Ni3Zn2O8 in C2/m, S substituting for O (next to 3 Ni), 6.25% S
functional: PBEsol+DMFT
largest lasting moment of a d shell in the paramagnet: 0.684 μB
largest instantaneous moment of a d shell: 1.297 μB

triiron aluminide (Fe3Al) in P4/mmm
functional: PBEsol+DMFT
largest lasting moment of a d shell in the paramagnet: 2.170 μB
largest instantaneous moment of a d shell: 2.529 μB

fcc platinum, Nb at a substitutional site, 12.5% Nb-doped
functional: PBEsol+DMFT
largest lasting moment of a d shell in the paramagnet: 0.109 μB
largest instantaneous moment of a d shell: 1.713 μB

Ni3GeS4 in I-42m, Al replacing Ni (site 1 of 2), substituted fraction x = 1/12
functional: PBEsol+DMFT
largest lasting moment of a d shell in the paramagnet: 0.286 μB
largest instantaneous moment of a d shell: 1.064 μB

RhCoZnAl in F-43m
functional: PBEsol+DMFT
largest lasting moment of a d shell in the paramagnet: 0.246 μB
largest instantaneous moment of a d shell: 1.372 μB
mass enhancement of the quasiparticles: 1.467

wolframite-type ScNbO4 in P2/c, Si substituting for O (next to 2 Nb and 1 Sc), 6.25% Si
functional: PBEsol+DMFT
largest lasting moment of a d shell in the paramagnet: 0.030 μB
largest instantaneous moment of a d shell: 1.446 μB

Ta5V2C7 in R-3m, N substituting for C (site 3 of 4), 4.76% N
functional: PBEsol+DMFT
largest lasting moment of a d shell in the paramagnet: 0.216 μB
largest instantaneous moment of a d shell: 1.782 μB

(11-20)-oriented HfTiN2 surface in R-3m, d_slab = 4.6 Å
functional: PBEsol+DMFT
largest lasting moment of a d shell in the paramagnet: 0.183 μB
largest instantaneous moment of a d shell: 1.474 μB
mass enhancement of the quasiparticles: 1.129